Calculated properties

Compound, Symmetry, Functional, Shear modulus of elasticity [GPa], Young's modulus E [GPa], Poisson's ratio, Density [g/cm^3], Modulus of hydrostatic compression [GPa], AU, expt.
C28H40O2, P-1, r2SCAN+rVV10, 6.2, 15.5, 0.25, 1.17, 9.5, 3.7, -
Nb5S2, C2/c, DFT-r2SCAN, 57.5, 157, 0.36, 7.64, 188, 0.80, -
cadmium diarsenide, P21/c, r2SCAN+rVV10, 20.1, 53.2, 0.32, 5.37, 49.6, 0.85, "CdAs2 (tetragonal, I4122): density 5.8 g/cm³"
RuAl12, Im-3, DFT-r2SCAN, 69.2, 169, 0.22, 3.39, 101, 0.06, -
PrPd2Si2, I4/mmm, DFT-r2SCAN, 62.4, 162, 0.30, 7.61, 133, 0.25, -
La3BiO4Br4, Pmm2, r2SCAN+rVV10, 32.0, 79.7, 0.24, 6.60, 40.6, 2.3, -
Ca2YTaO6, P21/c, DFT-r2SCAN, 83.3, 212, 0.27, 5.67, 153, 0.16, -
Mg5CdS6, C2/m, DFT-r2SCAN, 52.7, 130, 0.23, 3.26, 80.1, 0.01, -
MnAlCr4S8, F-43m, DFT-r2SCAN, 39.5, 103, 0.30, 3.58, 87.8, 0.23, -
NiRhAu2, P4mm, DFT-r2SCAN, 46.9, 129, 0.38, 15.4, 178, 0.34, -
Ti3TaRu4, Pmmm, DFT-r2SCAN, 119, 307, 0.29, 10.3, 241, 0.26, -
NaH2PO4·H2O, Pna21, DFT-r2SCAN, 17.0, 43.9, 0.29, 2.11, 34.5, 0.12, density 2.04 g/cm³ (293 to 298 K)